Computed values

| Crystal | System | Functional | Remark | Result |
|---|---|---|---|---|
| Si(001)-(2×1), bare except at the reaction site | reaction SiH3* → SiH2* + H* (decomposition of an adsorbed fragment; the group's H moves to a surface Si atom that is three or more bonds from its site, and its Si atom bonds to a surface Si atom that is two bonds from its site) at the two atoms of one dimer (Ge-SiH3 and Ge-H), 2.36 nm² cell | r²SCAN+rVV10 | this method missed its lab check on barriers; a bare dimer is flat rather than buckled in some state; a lower path may exist; a spin crossing wasn't calculated | activation barrier 0.86 eV; reverse barrier 1.58 eV |
| adsorbed SiIN(C(CH<sub>3</sub>)(NCH(CH<sub>3</sub>)<sub>2</sub>))(CH(CH<sub>3</sub>)<sub>2</sub>) on the silicon-terminated (111) surface of NiSi<sub>2</sub> | - | r²SCAN+rVV10//rev-vdW-DF2 | the same calculation in rev-vdW-DF2 missed its lab check | formation energy (against CH4(g), NH3(g), SiH4(g), HI(g) and H2(g)) 5.17 eV |
| amorphous InGaZnO4 of low density (5.53 g/cm³) | In atom (bonded to 6 O; to 5 O without the defect; 3.98 Å from the defect) at an O vacancy holding one H (charge -1; as H on metal; the missing O was bonded to 1 In and 2 Zn; nearest metals Zn at 1.2 Å, In at 1.9 Å, Zn at 2.1 Å, Ga at 3.1 Å and Zn at 3.7 Å) | r²SCAN | such values missed their lab check, which had only other elements; a learned potential made the glass; metals trap two of the electrons, and in HSE06 such forms are almost never as stable as charge +1; includes a lasting rearrangement of the glass | quadrupole coupling C_Q of ¹¹⁵In 218 MHz; field-gradient asymmetry η 0.65 |
| ferroelectric t-PbTiO<sub>3</sub>(001) (P4mm) between (001)-oriented platinum plates with no voltage across them | 17 cation planes thick, ending in PbO, fcc Pt strained to fit the film, abrupt single-domain model, with La in place of all the outermost cations at its top interface, polarized toward the top interface | r²SCAN+rVV10 | not checked against measurements; carriers spilled into the film in r2SCAN+rVV10, so barriers and fields reflect a pinned band edge, not the interface | shift of the top interface's electron barrier from the stoichiometric interface's -1.33 eV |